Relaxed structures from a DFT study of these cases:
- solid CuGa2(C5H10O2)2(tBu)4 (C5H10O2 has SMILES CC(C)(C[O-])C[O-]); molecular crystal, an ordered model of a disordered crystal
- gaseous CuGa2(C5H10O2)2(tBu)4 (C5H10O2 has SMILES CC(C)(C[O-])C[O-]); an ordered model of a disordered crystal

They can include metastable forms, forms that only their symmetry keeps from distorting, and reference structures, such as a clean host or a free molecule. Many lattices were held, and may come from another functional.

The crystal (CuGa2C26H56O4, net moment 3 μB), relaxed in rev-vdW-DF2 with the lattice free:
{"group": "P-1", "cell": {"a": 10.719, "b": 10.854, "c": 21.339, "alpha": 80.24, "beta": 81.88, "gamma": 77.68}, "sites": [["C", "2i", 0.0099, 0.5987, 0.725], ["C", "2i", 0.0254, 0.1, 0.727], ["C", "2i", 0.0332, 0.5373, 0.35], ["C", "2i", 0.0415, 0.6863, 0.9076], ["C", "2i", 0.0501, 0.0557, 0.3235], ["C", "2i", 0.0546, 0.7533, 0.52], ["C", "2i", 0.0546, 0.6354, 0.0976], ["C", "2i", 0.078, 0.8602, 0.056], ["C", "2i", 0.0917, 0.4254, 0.3131], ["C", "2i", 0.0922, 0.9569, 0.2768], ["C", "2i", 0.0924, 0.2238, 0.4678], ["C", "2i", 0.1388, 0.0207, 0.2105], ["C", "2i", 0.143, 0.3087, 0.5049], ["C", "2i", 0.1493, 0.084, 0.49], ["C", "2i", 0.1504, 0.7222, 0.0694], ["C", "2i", 0.1831, 0.6966, 0.901], ["C", "2i", 0.1978, 0.8474, 0.3027], ["C", "2i", 0.1988, 0.8324, 0.8721], ["C", "2i", 0.2076, 0.4561, 0.2668], ["C", "2i", 0.2477, 0.7119, 0.1168], ["C", "2i", 0.2623, 0.6017, 0.8584], ["C", "2i", 0.2783, 0.2524, 0.7843], ["C", "2i", 0.2922, 0.3627, 0.0071], ["C", "2i", 0.3179, 0.1288, 0.0404], ["C", "2i", 0.3269, 0.8152, 0.6102], ["C", "2i", 0.3549, 0.2667, 0.1174], ["C", "2i", 0.3602, 0.4034, 0.605], ["C", "2i", 0.3698, 0.2471, 0.047], ["C", "2i", 0.4076, 0.9909, 0.6414], ["C", "2i", 0.4158, 0.5741, 0.3855], ["C", "2i", 0.4205, 0.7805, 0.7147], ["C", "2i", 0.4251, 0.2237, 0.7801], ["C", "2i", 0.4305, 0.8449, 0.645], ["C", "2i", 0.4378, 0.2061, 0.3904], ["C", "2i", 0.4501, 0.7356, 0.4483], ["C", "2i", 0.4696, 0.1009, 0.8249], ["C", "2i", 0.4728, 0.3343, 0.7991], ["C", "2i", 0.4874, 0.7764, 0.98], ["C", "2i", 0.4987, 0.3313, 0.6104], ["Cu", "1e", 0.5, 0.5, 0], ["Cu", "2i", 0.3251, 0.0426, 0.3302], ["Ga", "2i", 0.1462, 0.2673, 0.374], ["Ga", "2i", 0.2424, 0.6615, 0.9883], ["Ga", "2i", 0.4959, 0.7961, 0.3094], ["H", "2i", 0.0001, 0.6243, 0.3165], ["H", "2i", 0.002, 0.6651, 0.1429], ["H", "2i", 0.0025, 0.1704, 0.7606], ["H", "2i", 0.0052, 0.7035, 0.8601], ["H", "2i", 0.0058, 0.871, 0.0224], ["H", "2i", 0.0176, 0.0068, 0.3713], ["H", "2i", 0.0184, 0.3606, 0.9349], ["H", "2i", 0.0195, 0.2435, 0.0636], ["H", "2i", 0.0259, 0.8926, 0.101], ["H", "2i", 0.0268, 0.5905, 0.9303], ["H", "2i", 0.0286, 0.322, 0.2472], ["H", "2i", 0.0337, 0.874, 0.6939], ["H", "2i", 0.0424, 0.5128, 0.7593], ["H", "2i", 0.0509, 0.4815, 0.6164], ["H", "2i", 0.0601, 0.148, 0.6799], ["H", "2i", 0.0605, 0.0938, 0.1907], ["H", "2i", 0.0857, 0.7777, 0.4682], ["H", "2i", 0.096, 0.8123, 0.5458], ["H", "2i", 0.0961, 0.621, 0.6937], ["H", "2i", 0.0991, 0.6527, 0.5342], ["H", "2i", 0.1029, 0.5599, 0.3777], ["H", "2i", 0.103, 0.4109, 0.4915], ["H", "2i", 0.1032, 0.5351, 0.1087], ["H", "2i", 0.1047, 0.0247, 0.7443], ["H", "2i", 0.1152, 0.0183, 0.4651], ["H", "2i", 0.1157, 0.2847, 0.557], ["H", "2i", 0.1218, 0.0586, 0.5421], ["H", "2i", 0.1429, 0.9046, 0.9012], ["H", "2i", 0.1433, 0.9267, 0.0359], ["H", "2i", 0.1633, 0.8073, 0.352], ["H", "2i", 0.1646, 0.8572, 0.8239], ["H", "2i", 0.1706, 0.9502, 0.1771], ["H", "2i", 0.1771, 0.541, 0.2315], ["H", "2i", 0.1888, 0.3671, 0.0233], ["H", "2i", 0.1974, 0.7345, 0.1639], ["H", "2i", 0.2136, 0.7704, 0.2726], ["H", "2i", 0.2179, 0.1353, 0.0626], ["H", "2i", 0.2195, 0.0673, 0.2125], ["H", "2i", 0.2303, 0.8528, 0.6327], ["H", "2i", 0.2321, 0.6252, 0.8094], ["H", "2i", 0.236, 0.2638, 0.8341], ["H", "2i", 0.2407, 0.3412, 0.7534], ["H", "2i", 0.2411, 0.1742, 0.7708], ["H", "2i", 0.2487, 0.2961, 0.4974], ["H", "2i", 0.249, 0.5035, 0.8765], ["H", "2i", 0.2526, 0.3768, 0.2398], ["H", "2i", 0.2527, 0.2827, 0.1367], ["H", "2i", 0.2553, 0.0642, 0.4823], ["H", "2i", 0.2825, 0.4766, 0.2918], ["H", "2i", 0.294, 0.3389, 0.6038], ["H", "2i", 0.3003, 0.8425, 0.866], ["H", "2i", 0.3061, 0.6149, 0.1251], ["H", "2i", 0.3079, 0.3474, 0.9561], ["H", "2i", 0.3083, 0.0249, 0.6628], ["H", "2i", 0.3137, 0.779, 0.1007], ["H", "2i", 0.3146, 0.6214, 0.3821], ["H", "2i", 0.3205, 0.1176, 0.9897], ["H", "2i", 0.3228, 0.4575, 0.6453], ["H", "2i", 0.3244, 0.8134, 0.7391], ["H", "2i", 0.3333, 0.858, 0.5594], ["H", "2i", 0.3361, 0.7115, 0.6122], ["H", "2i", 0.3517, 0.7916, 0.4448], ["H", "2i", 0.3544, 0.4729, 0.5603], ["H", "2i", 0.3659, 0.6025, 0.8542], ["H", "2i", 0.3755, 0.0417, 0.0646], ["H", "2i", 0.3941, 0.3496, 0.123], ["H", "2i", 0.4059, 0.1819, 0.1464], ["H", "2i", 0.4143, 0.034, 0.5902], ["H", "2i", 0.4174, 0.5022, 0.4293], ["H", "2i", 0.4214, 0.6802, 0.2064], ["H", "2i", 0.425, 0.9225, 0.1758], ["H", "2i", 0.4277, 0.1114, 0.8749], ["H", "2i", 0.4302, 0.1519, 0.4395], ["H", "2i", 0.4334, 0.3069, 0.3954], ["H", "2i", 0.4354, 0.6761, 0.7171], ["H", "2i", 0.4358, 0.4264, 0.7706], ["H", "2i", 0.4375, 0.8657, 0.953], ["H", "2i", 0.4384, 0.0188, 0.8119], ["H", "2i", 0.44, 0.3443, 0.8501], ["H", "2i", 0.4465, 0.6644, 0.4921], ["H", "2i", 0.4483, 0.5223, 0.3441], ["H", "2i", 0.48, 0.7915, 0.0307], ["H", "2i", 0.4885, 0.1995, 0.5444], ["H", "2i", 0.4923, 0.8014, 0.7414], ["O", "2i", 0.1475, 0.1228, 0.3282], ["O", "2i", 0.3165, 0.8865, 0.3018], ["O", "2i", 0.3235, 0.4808, 0.0135], ["O", "2i", 0.3333, 0.2006, 0.3574], ["O", "2i", 0.4251, 0.6759, 0.9746], ["O", "2i", 0.4941, 0.0319, 0.6745]]}

A free molecule (26 C, 1 Cu, 2 Ga, 56 H and 4 O atoms, net moment 1 μB), relaxed in rev-vdW-DF2:
89
pbc="F F F"
H -2.745 4.557 -0.508
H -3.12 3.683 1
H -4.097 3.401 -0.464
H -1.412 1.554 -2.386
H -1.735 3.303 -2.5
H -3.092 2.144 -2.456
H 3.047 -2.295 -2.395
H 1.37 -1.697 -2.325
H 1.687 -3.45 -2.346
H 4.093 -3.435 -0.355
H 2.741 -4.591 -0.309
H 3.144 -3.635 1.141
H 4.719 2.344 1.765
H 4.143 0.694 2.11
H 4.15 1.922 3.398
H 0.488 1.645 2.561
H 1.699 1.523 3.859
H 1.631 0.283 2.584
H 3.071 4.31 1.729
H 2.52 3.861 3.361
H 1.339 4.039 2.042
H 1.441 2.108 -2.957
H 2.721 0.875 -2.867
H 2.994 2.376 -3.796
H 4.87 1.344 -1.515
H 5.081 2.917 -0.703
H 5.113 2.819 -2.48
H 1.736 4.365 -1.766
H 3.282 4.595 -2.618
H 3.224 4.702 -0.842
H -4.757 -1.22 -1.46
H -5.154 -2.672 -0.503
H -5.16 -2.746 -2.282
H -1.986 -4.585 -1.358
H -3.533 -4.716 -2.227
H -3.517 -4.663 -0.447
H -2.56 -1.121 -2.797
H -2.997 -2.657 -3.595
H -1.428 -2.493 -2.758
H -0.423 -1.483 2.647
H -1.601 -1.3 3.968
H -1.583 -0.136 2.622
H -1.253 -3.912 2.297
H -2.988 -4.224 2.042
H -2.406 -3.67 3.631
H -4.103 -0.605 2.231
H -4.058 -1.748 3.594
H -4.663 -2.281 2.007
H -0.789 2.849 1.137
H -0.449 3.814 -0.33
H -2.657 1.259 1.198
H -3.714 1.023 -0.226
H 2.688 -1.203 1.211
H 3.713 -1.047 -0.247
H 0.449 -3.839 -0.126
H 0.818 -2.793 1.278
O 0.275 1.891 -0.389
O -1.929 0.007 -0.313
O 1.925 -0.037 -0.35
O -0.278 -1.922 -0.278
C -3.076 3.59 -0.098
C -2.086 2.357 -2.057
C 2.05 -2.482 -1.965
C 3.079 -3.603 0.041
C 3.962 1.762 2.317
C 1.533 1.365 2.774
C 2.354 3.679 2.279
C 2.531 1.961 -2.879
C 4.621 2.418 -1.571
C 2.819 4.157 -1.71
C -4.632 -2.315 -1.407
C -3.038 -4.251 -1.351
C -2.494 -2.217 -2.71
C -1.465 -1.203 2.871
C -2.268 -3.552 2.537
C -3.9 -1.656 2.5
C -0.731 2.803 0.028
C -2.659 1.156 0.091
C 2.665 -1.162 0.101
C 0.737 -2.809 0.169
C -2.127 2.463 -0.529
C 2.121 -2.501 -0.434
C 2.532 2.189 1.957
C 3.107 2.652 -1.639
C -3.154 -2.723 -1.423
C -2.474 -2.086 2.131
Cu -0.002 -0.014 -0.297
Ga 2.224 1.895 -0.008
Ga -2.218 -1.903 0.146

A free molecule (26 C, 1 Cu, 2 Ga, 56 H and 4 O atoms, net moment 1 μB), relaxed in rev-vdW-DF2:
89
pbc="F F F"
H 0.046 -3.339 -3.632
H 1.467 -4.195 -2.978
H 1.686 -2.894 -4.172
H 2.76 -1.303 -0.911
H 3.285 -1.7 -2.567
H 3.057 -3.001 -1.365
H 1.399 2.005 3.781
H 1.625 3.305 2.579
H 1.794 1.599 2.091
H -0.679 4.246 3.183
H -0.909 2.945 4.373
H -2.122 3.204 3.093
H -3.109 3.804 -2.907
H -1.456 4.458 -3.005
H -2.129 3.97 -1.43
H -2.149 0.236 -2.161
H -3.51 1.35 -2.433
H -2.552 1.461 -0.937
H -0.886 2.69 -4.777
H -2.547 2.061 -4.655
H -1.163 0.962 -4.443
H 3.302 1.426 -1.96
H 2.978 2.433 -0.53
H 4.093 3.019 -1.796
H 1.641 4.61 -0.761
H 1.015 5.116 -2.353
H 2.765 5.156 -2.028
H 2.387 2.135 -4.27
H 3.215 3.698 -4.075
H 1.472 3.656 -4.432
H 0.361 -5.027 2.71
H 2.04 -4.844 3.274
H 1.613 -4.399 1.605
H 0.262 -1.963 4.957
H 1.263 -3.407 5.236
H -0.426 -3.588 4.703
H 2.619 -2.069 1.981
H 3.045 -2.555 3.646
H 2.086 -1.076 3.357
H -2.88 -0.562 0.857
H -4.056 -1.841 0.471
H -2.488 -1.788 -0.369
H -3.041 -1.235 3.353
H -2.753 -2.926 3.833
H -4.21 -2.499 2.903
H -3.639 -4.242 1.157
H -2.176 -4.694 2.064
H -2.056 -4.242 0.345
H -0.407 -0.989 -2.996
H 1.222 -0.584 -3.617
H -0.721 -2.778 -1.345
H 0.669 -3.729 -0.742
H -1.612 2.627 0.74
H -0.231 3.758 0.856
H -0.763 0.614 3.736
H -1.922 0.838 2.393
O 0.787 0.22 -1.775
O 0.429 -1.901 0.169
O 0.223 1.944 0
O -0.15 -0.179 1.94
C 1.091 -3.212 -3.302
C 2.66 -2.036 -1.723
C 1.225 2.289 2.73
C -1.042 3.215 3.314
C -2.082 3.704 -2.5
C -2.482 1.278 -2.022
C -1.527 1.981 -4.227
C 3.15 2.462 -1.619
C 1.835 4.58 -1.847
C 2.273 3.154 -3.863
C 1.252 -4.38 2.647
C 0.483 -2.975 4.577
C 2.246 -2.112 3.018
C -2.975 -1.632 0.608
C -3.128 -2.283 3.02
C -2.565 -4.006 1.295
C 0.655 -0.849 -2.701
C 0.333 -2.704 -0.999
C -0.523 2.691 0.95
C -0.842 0.837 2.652
C 1.201 -2.187 -2.164
C -0.271 2.248 2.405
C -1.558 2.279 -2.722
C 1.992 3.141 -2.356
C 0.967 -2.949 3.123
C -2.391 -2.535 1.698
Cu 0.288 0.019 0.075
Ga 0.303 2.135 -1.975
Ga -0.435 -2.143 1.941
